Computed values

PBEsol ΔSCF on r2SCAN+rVV10 geometries gives a surface Zn atom (bonded to 3 O, and to N of the adsorbate; 1.6 Å below the adsorbate-free surface's top heavy atom) beside reacted SiH(NMe2)3 (split into C6H18N3Si (on O and Zn) and H (on Ga)) on InGaZnO₄ (amorphous, bare surface) (coverage 0.86 per nm²) (remark: its lab check passed, but had no case like this; one small patch, and a learned potential made the glass; its calibration, in a metal, may not carry over; other products may be lower) a Zn 2p3/2 BE (vs. E_vac of the adsorbate-free surface, one-point calibration to experiment) of 1027.08 eV.

HSE06 ΔSCF on r2SCAN+rVV10 geometries gives a surface Zn atom (bonded to 3 O, and to Cl of the adsorbate; 1.3 Å below the adsorbate-free surface's top heavy atom) beside reacted SiMe3Cl (split into C3H9Si (on O) and Cl (on Zn)) on hydroxylated wurtzite ZnO(0001), with 5.6 bridging OH per nm² (coverage 0.92 per nm²) (remark: its lab check passed, but had no case like this; the slab has an unscreened polarization field; the slab's own field lowers the top's lines by roughly 0.2 eV against the substrate's; its calibration, in a metal, may not carry over; other products may be lower) a Zn 2p3/2 BE (vs. E_vac of the adsorbate-free surface, one-point calibration to experiment) of 1024.47 eV.

HSE06 ΔSCF on r2SCAN+rVV10 geometries predicts that a Zn atom (bonded to 2 C, and to O of the surface) of intact adsorbed ZnMe2 on (0001)-oriented α-Al₂O₃ with its surface hydroxylated to 15.3 bridging OH per nm² (coverage 0.73 per nm²) (remark: its lab check passed, but had no case like this; its calibration, in a metal, may not carry over) has a Zn 2p3/2 BE (vs. E_vac of the adsorbate-free surface, one-point calibration to experiment) of 1026.24 eV.